First-principles data

At the PET-MAD-S 1.6 (machine-learned potential) level, Mo<sub>2</sub>NbSi<sub>2</sub>Zr (Pmn2<sub>1</sub>, orthorhombic) shows a ΔE<sub>f</sub> of -0.67 eV atom⁻¹.
According to DFT (r2SCAN), Co<sub>3</sub>GeNb<sub>2</sub> (P6<sub>3</sub>/mmc, hexagonal) has a ΔE<sub>f</sub> of -0.23 eV atom⁻¹.
At the vdW-DF-C09 level, CuLiO<sub>2</sub>Sr (P-4m2, tetragonal) (2 + 2 superlattice) (remark: doubtful: it includes the strain energy of another functional's geometry) shows a ΔE<sub>f</sub> of -1.95 eV atom⁻¹.
According to hybrid DFT (HSE06), Zr6PtPd (Pm-3) has a ΔE<sub>f</sub> of -0.47 eV atom⁻¹.
According to DFT (PBEsol), Ca4NiCo3 (Pmm2) has a ΔE<sub>f</sub> of 0.14 eV atom⁻¹.
At the DFT (r2SCAN) level, Ti2CO (P4/mmm) shows a ΔE<sub>f</sub> of -1.91 eV atom⁻¹.
According to MACE-MPA-0 (machine-learned potential), Co2HfSi2 (I4/mmm) has a ΔE<sub>f</sub> of -0.76 eV atom⁻¹.
At the hybrid DFT (HSE06) level, Al<sub>6</sub>AsN<sub>3</sub>P<sub>2</sub> (Pm, monoclinic) (remark: doubtful: it includes the strain energy of another functional's geometry) shows a ΔE<sub>f</sub> of -0.83 eV atom⁻¹.